Simulation summary

compound; space group; case; method; remark; net magnetic moment μ [μB/atom]
Fe₃Mn₂Ni₃; Pmm2; -; LDA; doubtful; 0.6
S₂V; -; sheet; PBE; -; 0.3
LiCrGe2O6; C2/c; -; r2SCAN; -; 0.3
Fe₂GaP; P2₁; +4.5% biaxial strain in the (001) plane; r²SCAN+rVV10; -; 0.7
Mn2FePd3; Cmmm; +3.6% shear strain between [100] and [001]; PBEsol; -; 1.9
CeNaO₂; I4₁/amd; -; PBE; -; 0.2
1T-CrS₂; -; +2.4% uniaxial strain along [1-100], other dimensions held; LDA; -; 0.7
F₅Mn₃O; C2/m; -; r2SCAN; -; 1.6